{"formula": "reaction of H2O with Si(OH)3(CF3) in water to give CHF3 and Si(OH)4", "case": "undissociated molecules at 1 mol/L in pure water, no explicit solvent", "xc": "r2SCAN-D4/SMD//B3LYP-D4", "remark": "checked against only a few measurements", "Gibbs energy of reaction at 25 °C [kJ/mol]": -136.5}
{"formula": "the reaction Al(CH3)2Cl* → Al(CH3)Cl* + CH3* on Al/Ni-terminated NiAl(110) precovered with 1.2 iPr-amd per nm²", "case": "1.64 nm² cell, iPr-amd: N,N'-diisopropylacetamidinate", "xc": "harmonic transition-state theory on RPBE//rev-vdW-DF2", "remark": "the barrier may be too high, as the path starts above the reactants' lowest state; the saddle has no imaginary mode on a rigid slab; may be too fast, as any rise to the separated fragments isn't counted", "log10 of the reaction probability per collision from the gas (300 °C, if the layer doesn't block it)": -18.4}
{"formula": "a 4-atom Pd cluster on Si(111), with one CH3 on each top Si atom", "case": "lowest form found, unreacted with the surface", "xc": "PBEsol", "remark": "the same calculation in r2SCAN+rVV10 missed its lab check; an atom lies within the surface; the lowest form lies wholly beneath the top layer; rests on an intact structure that is metastable against reacting with the surface; the flat form isn't level", "energy to split into adsorbed clusters of 2 and 2 atoms [eV]": 0.92}
{"formula": "an adatom of Si on free-standing monolayer 1T-SnS2", "xc": "r2SCAN+rVV10", "remark": "the adatom has sunk in, nearly as a split interstitial; the carrier is lower when delocalised; the same atoms are lower as another defect; such values missed their lab check", "transition level above valence band (-1/-2) [eV]": 2.62, "transition level below conduction band (-1/-2) [eV]": -0.67, "transition level relative to the vacuum level (-1/-2) [eV]": -4.49}
{"formula": "amorphous oxide of In and Zn in the atomic ratio 5:1", "case": "O atom (bonded to 3 In; 1.91 Å from the defect) at interstitial H (charge +1; as a hydroxyl; nearest metals In at 2.4 Å, In at 2.6 Å, Zn at 2.8 Å, In at 2.8 Å and In at 2.8 Å)", "xc": "HSE06 on r2SCAN geometries", "remark": "such values missed their lab check; a learned potential made the glass", "quadrupole coupling C_Q of ¹⁷O [MHz]": -1.85}
{"formula": "a shorted capacitor of wurtzite Al0.75Y0.25N (0001) between Ta-ended TaC(111) electrodes", "case": "8 cation planes thick, ordered alloy with zigzag chains of the rarer cation, rock-salt TaC strained to fit the film, abrupt single-domain model", "xc": "PBEsol on r2SCAN+rVV10 geometries", "remark": "the same calculation in r2SCAN+rVV10 missed its lab check; the electrode is strained by up to 6.2%; includes any change in the interface's bonding", "change in the electron barrier on polarization switching (pointing away from the electrode minus toward it) [eV]": -0.24}
{"formula": "clean (0001) surface of ruthenium", "case": "band of the bend of CH bonded to two C and Co (the 5th highest in wavenumber of 6 such; 2 modes per cell) at the reacting site after the step CoCp(CO)2 → Co(C5H5)(CO)* + CO*, 1.0 nm² cell", "xc": "r2SCAN+rVV10", "remark": "such values missed their lab check in r2SCAN+rVV10; the product may have lower forms", "harmonic wavenumber (intensity-weighted mean) [cm-1]": 921, "harmonic wavenumber with D in place of H [cm-1]": 738}
{"formula": "a-InGaZnO (In:Ga:Zn = 1:1:2)", "case": "Ga atom (bonded to 4 O at 1.81 to 1.88 Å), defect-free, quenched sample 8", "xc": "HSE06 on r2SCAN geometries", "remark": "such values missed their lab check; a learned potential made the glass", "quadrupole coupling C_Q of ⁷¹Ga [MHz]": -12.7}
{"formula": "α-quartz SiO2(10-10) with 7.6 vicinal silanols per nm²", "case": "surface O atom (bonded to H and Si, and to Hf of the adsorbate; donating an H bond to O; level with the adsorbate-free surface's top heavy atom) beside intact adsorbed HfCl4, coverage 0.76 per nm²", "xc": "HSE06 ΔSCF on r2SCAN+rVV10 geometries", "remark": "its lab check passed, but had no case like this", "core-level O 1s binding energy (from the vacuum level of the adsorbate-free surface, calibrated to one measured line) [eV]": 538.81, "core-level O 1s binding-energy shift (relative to the substrate's own line) [eV]": 0.72}
{"formula": "hexafluorobutadiene adsorbed on bare bixbyite Y2O3(111)", "case": "coverage 0.52 per nm², reacted: split into 2 × F (on Y) and C4F4 (on O and Y), 2 C-F bonds opened", "xc": "RPBE-D3//r2SCAN+rVV10", "remark": "not checked against measurements; other products may be lower", "reactive adsorption energy from the gas (negative if exothermic) [eV]": -5.64}
{"formula": "zinc-blende GaAs", "sg": "F-43m", "case": "interstitial Ru, net spin 0 μB at charge +2 and 1 μB at charge +1", "xc": "HISS", "remark": "this method missed its lab check", "transition level above valence band (+2/+1) [eV]": 0.24, "transition level below conduction band (+2/+1) [eV]": 1.48}
{"formula": "alpha-Al2O3", "case": "silicon–silicon complex (Si_Al–Si_Al), charge +1, spin 1/2, about C1 symmetry, nucleus: O with 1 Si at 1.73 Å and 3 Al at 1.89 to 2.10 Å, 1.73 Å from the atom with the most spin", "xc": "DD-PBE0 on HSE06 geometries", "remark": "this charge is never the stable one; the sign means little, as η is near 1", "quadrupole coupling eQVzz/h of ¹⁷O [MHz]": 2.96}
{"formula": "amorphous oxide of Ga and Zn in the atomic ratio 1:1", "case": "36 Ga atoms, defect-free, quenched sample 7", "xc": "HSE06 on r2SCAN geometries", "remark": "such values missed their lab check; a learned potential made the glass", "mean size of the quadrupole coupling C_Q of ⁷¹Ga (over all) [MHz]": 17.2, "mean size of the quadrupole coupling C_Q of ⁷¹Ga (over the 31 bonded to 4 O) [MHz]": 17.2, "mean size of the quadrupole coupling C_Q of ⁷¹Ga (over the 4 bonded to 5 O) [MHz]": 18.1}
{"formula": "aqueous cleavage of the Ti-O bond of Ti(OH)3-OSi(OH)3 (a cluster model of a silicate of Ti) by acid hydrolysis with H3O⁺", "case": "3 further explicit waters, etchant at 1 mol/L, hydrolysis", "xc": "LC-ωPBE-D3(BJ)/SMD//B3LYP-D4", "remark": "this method missed its lab check; includes the metal's uptake of water; the metal may hold too few waters; forms with a further bridge, which can be much lower, were left out", "Gibbs energy of the reactant complex relative to the separated reactants (25 °C) [kJ/mol]": -2.7, "Gibbs energy of the transition state relative to the separated reactants (Ti-O breaks, 25 °C) [kJ/mol]": 26.3, "Gibbs energy of the product complex relative to the separated reactants (25 °C) [kJ/mol]": 18.9}
{"formula": "clean (110) surface of tantalum", "case": "C atom (bonded to H and 2 C, and to 3 Ta of the surface; one of 2 alike) of intact adsorbed HfCp(NMe2)3, coverage 0.81 per nm²", "xc": "r2SCAN ΔSCF on r2SCAN+rVV10 geometries", "remark": "not checked against measurements; partly dissociated, with a bond stretched by over 18%", "core-level C 1s binding-energy shift (relative to C bonded to H, 2 C and Hf in gaseous HfCp(NMe2)3, after adding the adsorbate-free surface's work function) [eV]": -0.35, "initial-state part of the C 1s shift (relative to C bonded to H, 2 C and Hf in gaseous HfCp(NMe2)3, after adding the adsorbate-free surface's work function) [eV]": 2.31, "final-state (screening) part of the C 1s shift (relative to C bonded to H, 2 C and Hf in gaseous HfCp(NMe2)3, after adding the adsorbate-free surface's work function) [eV]": -2.66}
{"formula": "the gas-phase dissociative ionization e⁻ + GaMe2(NC4H8) → GaMe(NC4H8) + CH3⁺ + 2 e⁻", "case": "ligand: pyrrolidino", "xc": "CCSD(T)//ωB97X-D3(BJ)", "remark": "not checked against measurements", "thermochemical threshold energy at 0 K [eV]": 13.12}
{"formula": "solid Cr(CH2tBu)4 (CH2tBu has SMILES CC(C)(C)[CH2-])", "case": "molecular crystal, space group Pbca, 8 formula units per primitive cell, an ordered model of a disordered crystal", "xc": "rev-vdW-DF2", "density [g/cm³]": 1.018, "shortest lattice constant [Å]": 14.637, "middle lattice constant [Å]": 16.502, "longest lattice constant [Å]": 18.188}
{"formula": "P42/nmc tetragonal ZrO2 containing 3.12% silicon and 3.12% cerium on the metal sites", "case": "stress-free, one quasi-random Zr30SiCeO64 cell", "xc": "PBEsol", "remark": "the same calculation in r2SCAN+rVV10 missed its lab check", "energy relative to the polar Pca21 phase [meV per formula unit]": -23.3}
{"formula": "β-Si3N4(0001) with surface densities of 6.0 nm⁻² for NH2 and 6.0 nm⁻² for NH", "case": "band of the N-H stretch of hydrogen-bonded NH bonded to two Si (the higher in wavenumber of 2 such; one mode per cell) at the reacting site before the step N-H* + N-Hf(NH2)3* → (N)2Hf(NH2)2* + NH3 (earlier: HfCl4 binds at N-H and loses Cl as HCl, then NH3 replaces the grafted group's Cl with NH2, releasing HCl (three times)), 1.5 nm² cell", "xc": "rev-vdW-DF2", "remark": "such values missed their lab check in r2SCAN+rVV10", "harmonic wavenumber [cm-1]": 3200}
{"formula": "bare cubic TaN(100), distorted", "case": "Ta atom (bonded to 5 N, and to N of the surface) of intact adsorbed Ta(NMe2)5, coverage 0.65 per nm²", "xc": "RPBE ΔSCF on r2SCAN+rVV10 geometries", "remark": "not checked against measurements; the thin slab distorts; the surface is metastable, as it has a lower form; partly dissociated, with a bond stretched by over 18%; the slab is probably too thin, so it may be 0.4 eV off; less sure for a transition metal in a compound", "core-level Ta 4f7/2 binding-energy shift (relative to Ta bonded to 5 N in gaseous Ta(NMe2)5, after adding the adsorbate-free surface's work function) [eV]": -1.55}
{"formula": "gas-phase dissociative ionization e⁻ + HfCl3(SMe) → HfCl3 + SMe⁺ (rearranged) + 2 e⁻", "xc": "CCSD(T)//ωB97X-D3(BJ)", "remark": "not checked against measurements", "thermochemical threshold energy at 0 K [eV]": 11.75}
{"formula": "amorphous oxide of Ga and Zn in the atomic ratio 2:1", "case": "Zn atom (bonded to 4 O; 2.51 Å from the defect) at interstitial H (charge -1; as a hydroxyl; nearest metals Ga at 2.4 Å, Zn at 2.5 Å, Zn at 2.6 Å, Zn at 2.6 Å and Ga at 2.7 Å)", "xc": "r²SCAN", "remark": "such values missed their lab check; a learned potential made the glass; metals trap two of the electrons; includes a lasting rearrangement of the glass", "quadrupole coupling C_Q of ⁶⁷Zn [MHz]": 23.7, "field-gradient asymmetry η": 0.69}
{"formula": "gaseous PbO2", "case": "name: lead dioxide", "xc": "binary-encounter-Bethe (BEB) theory on G0W0 levels//ωB97X-D3(BJ)", "remark": "not checked against measurements; too low, as an outer core shell is left out", "electron-impact ionization rate coefficient (Maxwellian electrons, kT = 2 eV) [m³/s]": 1.7e-16, "electron-impact ionization rate coefficient (Maxwellian electrons, kT = 3 eV) [m³/s]": 1.5e-15, "electron-impact ionization rate coefficient (Maxwellian electrons, kT = 5 eV) [m³/s]": 1e-14, "electron-impact ionization rate coefficient (Maxwellian electrons, kT = 10 eV) [m³/s]": 5.1e-14}
{"formula": "activated complex in the gas-phase protolytic reaction between Ni(CH2CHCH2)2 and HI that yields Ni(CH2CHCH2)I and CH3CHCH2", "case": "singlet path", "xc": "ωB97X-D3(BJ)", "H-C distance (forming bond) [Å]": 1.87, "H-C Mayer bond order (forming bond)": 0.14}
{"formula": "Zn2SnO4 (P4122) with Ce on 3.12% of the Zn sites (7.7×10²⁰ cm⁻³)", "case": "periodic array of neutral dopants, site beside 4 O, at the undoped r2SCAN lattice", "xc": "r²SCAN", "remark": "not checked against measurements; the relaxation didn't fully converge", "mean linear lattice strain if the cell were freed [%]": 0.535, "lattice strain along c if the cell were freed [%]": 0.547, "lattice strain perpendicular to c if the cell were freed [%]": 0.529, "linear lattice strain per dopant density [Å³]": 6.93, "theoretical change in the band gap from the dopants' lattice strain alone [eV]": -0.067}
{"formula": "a-InGaZnO (In:Ga:Zn = 1:2:1)", "case": "H atom (of a hydroxyl; nearest O at 0.972 and 2.21 Å; its O has In at 2.15 Å (which has 6 O), In at 2.36 Å (6 O), In at 2.47 Å (6 O)) at interstitial H (charge -1; as a hydroxyl; nearest metals In at 2.7 Å, In at 2.9 Å, Ga at 3.1 Å, Ga at 3.2 Å and In at 3.2 Å)", "xc": "HSE06 on r2SCAN geometries", "remark": "such values missed their lab check, which had only other elements; a learned potential made the glass; metals trap two of the electrons, and in HSE06 such forms are almost never as stable as charge +1; includes a lasting rearrangement of the glass", "quadrupole coupling C_Q of ²H [MHz]": 0.280, "field-gradient asymmetry η": 0.00}
{"formula": "P42/nmc tetragonal Hf0.5Zr0.5O2 containing 6.25% silicon and 6.25% cerium on the metal sites", "case": "stress-free, one quasi-random Hf14Zr14Si2Ce2O64 cell", "xc": "PBEsol", "remark": "not checked against measurements; the tetragonal cell is distorted, and is tetragonal only on average; the cell is held, and may deform if free", "mean optical permittivity": 5.38}
{"formula": "initially bare NiSi(010), in the setting Pnma, whose b is the shortest axis, after adsorbing 21.3 O per nm²", "case": "removal of one surface atom as SiO(g), 1.13 nm² cell", "xc": "r2SCAN+rVV10", "remark": "not checked against measurements; a rebuilt layer, which a real surface needn't reach; an upper bound; the starting surface has a lower form", "removal energy (at the easiest site found, with any ligands taken from the surface) [eV]": 7.61}
{"formula": "layered hexagonal (held flat) Al0.67Sc0.33N with Si on 2.08% of the cation sites and C on 2.08% of the anion sites", "case": "stress-free, one quasi-random Al31Sc16SiCN47 cell", "xc": "r²SCAN", "remark": "not checked against measurements", "lattice constant a [Å]": 3.427, "lattice constant c [Å]": 4.309}
{"formula": "polar orthorhombic (Pca21) ZrO2 with Sc on 12.5% of the cation sites and W on 6.25% of the cation sites", "case": "stress-free, one quasi-random Zr26Sc4W2O64 cell, uniform polarization reversal through the tetragonal structure", "xc": "r2SCAN+rVV10", "remark": "not checked against measurements", "switching barrier [meV per formula unit]": 24.6, "energy of the reversed state relative to the start, with the dopants left in place [meV per formula unit]": 0.2, "spontaneous polarization (half the charge switched along c) [μC/cm²]": 50.5}
{"formula": "atomic F overlayer on RuAl(110) with mixed Al/Ru termination", "case": "5.3 F atoms/nm²", "xc": "RPBE on rescaled rev-vdW-DF2 geometries", "remark": "the same calculation in rev-vdW-DF2 missed its lab check on pure metals", "mean adsorption energy per F atom (F taken from gaseous HF minus ½ H2, negative if exothermic) [eV]": -0.69}
{"formula": "organosilicate glass (SiCOH) with CH3/Si = 1/3 (Si30C10O55H30 model)", "case": "reaction Si-O + CH3OH → Si-OCH3 + H-O of one molecule with one Si-O bond, at one 1.64 Å bond picked as typical, with the attacked Si bonded to 3 O and 1 C, and the leaving O to 2 Si at an angle of 132° to the bond, at the transition state", "xc": "r2SCAN+rVV10", "remark": "the glass is a bond-switching model", "imaginary wavenumber with the rest of the glass held still [cm-1]": 824, "distance from the attacked Si to the leaving O [Å]": 1.95, "distance from the attacked Si to the molecule's O [Å]": 1.80, "distance from the molecule's O to the transferred H [Å]": 1.14, "distance from the leaving O to the transferred H [Å]": 1.27}